DFT results

crystal, system, method, remark, result
a-SiO2 functionalized with OH at 4.1 groups/nm², "C atom (in a molecule with no bond to the surface; bonded to 2 C and N) of intact adsorbed aniline, adsorbed at an areal density of 0.69/nm²", PBEsol ΔSCF on r2SCAN+rVV10 geometries, "its lab check passed, but had no case like this; one small patch, and a learned potential made the glass; the surface is metastable, as it has a lower form", "core-level C 1s binding energy (from the vacuum level of the adsorbate-free surface, calibrated to one measured line) 291.24 eV"
2×1-reconstructed Si(100) slab with both atoms of every dimer singly Cl-terminated, "C atom (in C11H13Hf; bonded to H, 2 C and Hf; one of 10 alike) of reacted HfCp2Me2 (split into C11H13ClHf (with Cl from the slab, with no bond to the surface) and CH3 (on Si)), adsorbed at an areal density of 0.85/nm²", PBEsol ΔSCF on r2SCAN+rVV10 geometries, "its lab check passed, but had no case like this; other products may be lower", "core-level C 1s binding energy (from the vacuum level of the adsorbate-free surface, calibrated to one measured line) 289.78 eV"
bare (0001)-oriented ruthenium surface, "C atom (in C10H24N3W; bonded to 3 H and C; one of 6 alike) of reacted W(NtBu)2(NMe2)2 (split into C10H24N3W (on Ru) and C2H6N (on Ru)), adsorbed at an areal density of 0.63/nm²", r2SCAN ΔSCF on r2SCAN+rVV10 geometries, "its lab check passed, but had no case like this; other products may be lower; a charge-transfer final state, so the main line may lie higher", "core-level C 1s binding energy (from the Fermi level, calibrated to one measured line) 285.06 eV"
"hydroxylated monoclinic HfO2(-111) surface (2.3 terminal OH/nm², 2.3 bridging OH/nm²)", "C atom (in C3H8HfN; bonded to 2 H, N and C) of the adsorbed product of the step O-H* + (O)2Hf(NEtMe)2* → (O)3Hf(NEtMe)* + HNEtMe (earlier: Hf(NEtMe)4 binds at O-H and loses NEtMe as HNEtMe, then the grafted group loses NEtMe as HNEtMe to another O-H), adsorbed at an areal density of 0.76/nm²", HSE06 ΔSCF on r2SCAN+rVV10 geometries, "its lab check passed, but had no case like this; the product may have lower forms", "core-level C 1s binding energy (from the vacuum level of the adsorbate-free surface, calibrated to one measured line) 290.90 eV"
Mo(110)-(2×1) with 0.5 ML of O in threefold hollow sites, "C atom (in C4H9S; bonded to 2 H, C and S) of reacted BuSH (split into C4H9S (on Mo) and H (on Mo)), adsorbed at an areal density of 0.89/nm²", r2SCAN ΔSCF on r2SCAN+rVV10 geometries, "its lab check passed, but had no case like this; other products may be lower", "core-level C 1s binding energy (from the Fermi level, calibrated to one measured line) 284.63 eV"
bare (0001) surface of α-Al2O3, "C atom (in C5H7O2; bonded to O and 2 C; one of 2 alike) of reacted acetylacetone (enol) (split into C5H7O2 (on Al) and H (on O)), adsorbed at an areal density of 0.73/nm²", HSE06 ΔSCF on r2SCAN+rVV10 geometries, "other products may be lower; less sure, as electrons probably drifted into a level that the hole pulls down", "core-level C 1s binding energy (from the vacuum level of the adsorbate-free surface, calibrated to one measured line) 292.77 eV"